- Zn₂MoO₄(TeO₃) (No. 4), (101) slab, Zn-terminated, with O beneath: r2SCAN meta-GGA filled surface states above valence top 0.16 eV, tensile surface stress averaged over directions -0.3 N/m
- KAl₂Br₇ (No. 14), (001) slab, Al-terminated, with Br beneath: r2SCAN+rVV10 filled surface states above valence top 0.49 eV, tensile surface stress averaged over directions 0.0 N/m
- K₂Na₃SiP₃ (No. 62), (101) slab, Na-terminated, with P beneath: r2SCAN+rVV10 filled surface states above valence top 0.44 eV, tensile surface stress averaged over directions 0.0 N/m
- X2-Lu₂SiO₅, (10-1) slab, O-terminated, with O and Lu beneath: r2SCAN meta-GGA filled surface states above valence top 0.33 eV, empty surface states below conduction bottom 0.11 eV, tensile surface stress averaged over directions 0.8 N/m
- CaTa₂O₆ (No. 12), (010) slab, CaTa₂O₆-terminated, with CaTa₂O₆ beneath: r2SCAN meta-GGA filled surface states above valence top 0.46 eV, empty surface states below conduction bottom 0.12 eV, tensile surface stress averaged over directions 1.2 N/m
- Ba₂BiAlS₅ (No. 36), (100) slab, Ba₂BiAlS₅-terminated, with Ba₂BiAlS₅ beneath: r2SCAN+rVV10 filled surface states above valence top 0.22 eV, empty surface states below conduction bottom 0.36 eV, tensile surface stress averaged over directions -0.1 N/m
- alpha-PbAlO(BO₃), (001) slab, O-terminated, with Pb, B, 2 O, O and 2 Al beneath: r2SCAN meta-GGA filled surface states above valence top 1.37 eV, tensile surface stress averaged over directions -0.5 N/m
- krauskopfite (BaSi₂O₄(OH)₂·2H₂O), (100) slab, H-terminated, with half a plane of O₂H₂ and OH beneath: r2SCAN meta-GGA filled surface states above valence top 0.18 eV, empty surface states below conduction bottom 0.14 eV, tensile surface stress averaged over directions 0.4 N/m